Computed values

crystal & space group & theory & remark & result \\
\hline
Li2UTiS4 & P2/m & r2SCAN & - & cell volume per atom 18.8 Å^3/atom \\
C14H6CuN7 & C2221 & r²SCAN+rVV10 & - & ΔE_hull 352 meV per atom; cohesive energy per atom 5.47 eV per atom; density 1.53 g/cm³ \\
ZrNiP & P-6m2 & r2SCAN & - & bulk elastic modulus 184 GPa \\
K2SnSi3O9 & R3 & r2SCAN & - & mean K Bader volume 20.7 Å3; mean Sn Bader volume 9.6 Å3; mean Si Bader volume 2.8 Å3; mean O Bader volume 17.1 Å3 \\
K2Er2PaS6 & C2/m & HSE06 & 4f levels left out & calculated smallest direct band-gap energy Eg,dir 1.98 eV \\
Sr2CoRuO6 & C2/m & r²SCAN+U shifted to the HSE06 gap & - & index of refraction along b at a wavelength of 589 nm 2.67; n (λ = 589 nm, E nearly ⊥ ab) 2.69; refractive index at 589 nm in a direction 3° from the a axis 3.52 \\
Ca2CuP2 & C2/m & r2SCAN & - & E_form -1.04 eV per atom \\
Dy4NiGa12 & Im-3m & r2SCAN & - & Dy 5d partial density of states at the Fermi level per eV per Dy atom 0.20; Ni 3d partial density of states at the Fermi level per eV per Ni atom 0.17; Ga 4s partial density of states at the Fermi level per eV per Ga atom 0.049; Ga 4p partial density of states at the Fermi level per eV per Ga atom 0.10 \\
Sb3O7F & Cmmm & r2SCAN & - & modulus of elasticity in shear 121 GPa; elastic modulus (E) 306 GPa; Poisson coefficient 0.26; density 6.30 g/cm³; incompressibility K 210 GPa; elastic anisotropy (universal index) 1.5 \\
BaCuBe2F8 & C2/m & r²SCAN+U & - & absolute difference between majority- and minority-spin VBM energies 0.58 eV; absolute difference between majority- and minority-spin CBM energies 3.20 eV \\
C15H10ClFO2S & P-1 & r²SCAN+rVV10 & - & ΔE_hull 272 meV per atom; cohesive energy per atom 5.16 eV per atom; density 1.64 g/cm³ \\
NaYRuH6 & F-43m & r2SCAN & - & CBM effective mass 0.68 m₀ \\